Compound; Space group; System; Theory; Result
tetragonal RuIr; P4/mmm; -; GGA-PBEsol; lowest optical-branch frequency at the BZ center (negative for an imaginary mode) 157.7 cm⁻¹
monoclinic TiTa2NbC4; Cm; -; SevenNet-l3i5 (machine-learned potential); lowest optical-branch frequency at the BZ center (negative for an imaginary mode) 91.76 cm⁻¹
MgCd2Te3; P3m1; -; PET-OMat-S (machine-learned potential); lowest optical-branch frequency at the BZ center (negative for an imaginary mode) 26.36 cm⁻¹
orthorhombic Hf2TiMoSi4; Pmmm; -; PET-MAD-S 1.6 (machine-learned potential); lowest optical-branch frequency at the BZ center (negative for an imaginary mode) -128.1 cm⁻¹
triclinic scandium tantalate; P-1; uniaxially strained by +0.5% along [100]; GGA-PBEsol; "lowest optical-branch frequency at the BZ center (negative for an imaginary mode) 126.6 cm⁻¹; ⟨ε_∞⟩ 5.468; orientationally averaged refractive index in the long-wavelength limit 2.338"
monoclinic ordered Ge0.75Si0.25; C2/m; (001) plane strained biaxially by -2%; PET-MAD-S 1.6 (machine-learned potential); lowest optical-branch frequency at the BZ center (negative for an imaginary mode) 67.07 cm⁻¹
orthorhombic Si2CSn; Pmm2; -; GGA-PBE; lowest optical-branch frequency at the BZ center (negative for an imaginary mode) 137.9 cm⁻¹
trigonal Te2SeO9; P-3m1; -; PET-OMat-S (machine-learned potential); lowest optical-branch frequency at the BZ center (negative for an imaginary mode) -204.8 cm⁻¹
tetragonal InAl2; I4/mmm; at 12 GPa; GGA-PBEsol; lowest optical-branch frequency at the BZ center (negative for an imaginary mode) 87.14 cm⁻¹
cubic calcium chloride; Fm-3m; [110]–[001] shear strain: +2.25%; GGA-PBEsol; "lowest optical-branch frequency at the BZ center (negative for an imaginary mode) 151.1 cm⁻¹; ⟨ε_∞⟩ 3.223"
tetragonal Zr2Ni; I4/mcm; at 6 GPa; GGA-PBEsol; lowest optical-branch frequency at the BZ center (negative for an imaginary mode) 132.9 cm⁻¹
KCdWNbO6; F-43m; -; PET-OMat-S (machine-learned potential); lowest optical-branch frequency at the BZ center (negative for an imaginary mode) -71.09 cm⁻¹